rev-vdW-DF2 on r2SCAN+rVV10 geometries run on isolated Se atom on free-standing 1L h-BN with a hexagonal six-atom pore whose 6 rim atoms are each bonded to one H (remark: barely checked against measurements; a lower state that displaces an atom of the sheet isn't counted) finished: binding energy (at its deepest site, against the free atom, positive if bound) = 0.89 eV, energy relative to an adatom on the pristine sheet (at its deepest site) = -0.22 eV